DFT results

crystal & space group & method & bulk elastic modulus [GPa] \\
\hline
Be$_2$B$_2$O$_3$ & I4$_1$/amd & r²SCAN & 213 \\